DFT results

intermetallic Ca$_3$Cu$_4$Al$_2$ (C2/m, monoclinic)
functional: r2SCAN meta-GGA
closest Cu–Al contact distance: 2.46 Å
closest Ca–Cu contact distance: 2.88 Å

La$_2$PS (R$\bar{3}$m, rhombohedral)
functional: r2SCAN+rVV10
closest La–P contact distance: 2.96 Å
closest La–S contact distance: 3.00 Å

Sr3AlBi3 (Cmce)
functional: r2SCAN+rVV10
closest Al–Bi contact distance: 2.76 Å
closest Sr–Al contact distance: 3.31 Å
closest Sr–Bi contact distance: 3.38 Å

intermetallic ScMg$_2$Pt (F$\bar{4}$3m, cubic)
functional: r2SCAN meta-GGA
shortest Mg–Mg bond length: 2.87 Å
closest Sc–Pt contact distance: 2.87 Å

PbCo$_2$(HPO$_4$)(PO$_4$)(OH)·H$_2$O (P2$_1$/m, monoclinic)
functional: r2SCAN+U
closest H–O contact distance: 0.96 Å
closest P–O contact distance: 1.53 Å
closest Co–O contact distance: 2.00 Å
closest Pb–O contact distance: 2.39 Å

Y3Ir7Si4 (C2/m)
functional: r2SCAN meta-GGA
closest Ir–Si contact distance: 2.40 Å
closest Y–Si contact distance: 2.86 Å
closest Y–Ir contact distance: 2.93 Å

intermetallic Ca$_2$ScNi$_9$ (R$\bar{3}$m, rhombohedral)
functional: r2SCAN meta-GGA
shortest Ni–Ni bond length: 2.37 Å
closest Sc–Ni contact distance: 2.80 Å
closest Ca–Ni contact distance: 2.84 Å

intermetallic Sr$_2$Au$_7$Zn$_{12}$ (P$\bar{6}$, hexagonal)
functional: r2SCAN meta-GGA
closest Au–Zn contact distance: 2.56 Å
closest Sr–Au contact distance: 3.27 Å
closest Sr–Zn contact distance: 3.28 Å

intermetallic La$_2$Rh$_3$Au$_4$ (Fmmm, orthorhombic)
functional: r2SCAN meta-GGA
shortest Rh–Rh bond length: 2.70 Å
shortest Au–Au bond length: 2.79 Å
closest La–Au contact distance: 3.17 Å

Fr$_4$Np$_3$Si$_4$O$_{17}$ (C2/m, monoclinic)
functional: r2SCAN+U
closest Si–O contact distance: 1.62 Å
closest Np–O contact distance: 2.00 Å
closest Fr–O contact distance: 3.01 Å

intermetallic YPt$_2$Au (I$\bar{4}$m2, tetragonal)
functional: r2SCAN meta-GGA
closest Pt–Au contact distance: 2.88 Å
closest Y–Pt contact distance: 2.88 Å

hafnium copper oxide (Hf$_3$CuO) (Cmcm, orthorhombic)
functional: r2SCAN meta-GGA
closest Hf–O contact distance: 2.26 Å
closest Hf–Cu contact distance: 2.68 Å

intermetallic VMnRu$_2$ (P4/mmm, tetragonal)
functional: r2SCAN meta-GGA
closest Mn–Ru contact distance: 2.59 Å
closest V–Ru contact distance: 2.59 Å

intermetallic Sr$_2$MgPt (Cmcm, orthorhombic)
functional: r2SCAN meta-GGA
closest Mg–Pt contact distance: 2.64 Å
closest Sr–Pt contact distance: 3.20 Å

C$_{16}$H$_{32}$O$_4$ (P$\bar{1}$, triclinic)
functional: r2SCAN+rVV10
closest C–H contact distance: 1.09 Å
shortest C–C bond length: 1.33 Å
closest C–O contact distance: 1.40 Å

lithium thallium cadmium chloride (LiTl$_2$CdCl$_5$) (Cmc2$_1$, orthorhombic)
functional: r2SCAN+rVV10
closest Li–Cl contact distance: 2.29 Å
closest Cd–Cl contact distance: 2.57 Å
closest Tl–Cl contact distance: 3.05 Å

intermetallic Ti$_6$Ni$_5$Ru (C2/m, monoclinic)
functional: r2SCAN meta-GGA
closest Ti–Ni contact distance: 2.49 Å
closest Ti–Ru contact distance: 2.63 Å

scandium hafnium phosphide (ScHf$_2$P) (Cmcm, orthorhombic)
functional: r2SCAN meta-GGA
closest Hf–P contact distance: 2.65 Å
closest Sc–P contact distance: 2.76 Å

C$_8$H$_{10}$FeO$_4$ (P$\bar{1}$, triclinic)
functional: r2SCAN+rVV10
closest H–C contact distance: 1.09 Å
closest C–O contact distance: 1.25 Å
closest Fe–O contact distance: 1.98 Å

sodium lanthanum magnesium hydride (NaLaMgH$_6$) (P3, trigonal)
functional: r2SCAN meta-GGA
closest Mg–H contact distance: 1.94 Å
closest Na–H contact distance: 2.36 Å
closest La–H contact distance: 2.39 Å

C6H10Cu4I4N8S2 (P-1)
functional: r2SCAN+rVV10
closest C–H contact distance: 1.09 Å
shortest N–N bond length: 1.30 Å
closest C–N contact distance: 1.33 Å
closest C–S contact distance: 1.73 Å
closest Cu–N contact distance: 2.01 Å
closest Cu–I contact distance: 2.59 Å

strontium iridium fluoride (SrIrF$_6$) (R$\bar{3}$, rhombohedral)
functional: r2SCAN meta-GGA
closest Ir–F contact distance: 1.94 Å
closest Sr–F contact distance: 2.44 Å

intermetallic HfCo$_4$Sn (F$\bar{4}$3m, cubic)
functional: r2SCAN meta-GGA
shortest Co–Co bond length: 2.41 Å
closest Hf–Co contact distance: 2.86 Å
closest Co–Sn contact distance: 2.87 Å

Ba$_2$Pb(AsO$_4$)$_2$ (R$\bar{3}$m, rhombohedral)
functional: r2SCAN meta-GGA
closest As–O contact distance: 1.67 Å
closest Ba–O contact distance: 2.51 Å
closest Pb–O contact distance: 2.68 Å

rhodium iron germanide (Rh$_2$FeGe) (I4/mmm, tetragonal)
functional: r2SCAN meta-GGA
closest Rh–Fe contact distance: 2.62 Å
closest Rh–Ge contact distance: 2.62 Å

barium palladium fluoride (BaPd$_4$F$_{12}$) (Im$\bar{3}$m, cubic)
functional: r2SCAN meta-GGA
closest Pd–F contact distance: 2.08 Å
closest Ba–F contact distance: 2.78 Å

Cs4AuBr3 (Cmmm)
functional: r2SCAN+rVV10
closest Cs–Au contact distance: 3.59 Å
closest Cs–Br contact distance: 3.60 Å

yttrium cobalt cadmium carbide (Y$_2$CoCdC) (P4/mmm, tetragonal)
functional: r2SCAN meta-GGA
closest Co–C contact distance: 1.84 Å
closest Y–C contact distance: 2.54 Å
closest Y–Cd contact distance: 3.14 Å

cesium bismuth fluoride (Cs$_3$BiF$_8$) (P6$_3$mc, hexagonal)
functional: r2SCAN meta-GGA
closest Bi–F contact distance: 2.06 Å
closest Cs–F contact distance: 2.98 Å

La$_3$N$_2$Br$_3$ (Cmcm, orthorhombic)
functional: r2SCAN+rVV10
closest La–N contact distance: 2.34 Å
closest La–Br contact distance: 2.99 Å

C$_{10}$H$_{18}$O$_6$Zn (P2$_1$/c, monoclinic)
functional: r2SCAN+rVV10
closest H–O contact distance: 0.98 Å
closest H–C contact distance: 1.08 Å
closest C–O contact distance: 1.27 Å
closest Zn–O contact distance: 2.03 Å

intermetallic Y$_2$Ir$_3$Al$_9$ (Cmcm, orthorhombic)
functional: r2SCAN meta-GGA
closest Ir–Al contact distance: 2.55 Å
closest Y–Al contact distance: 3.04 Å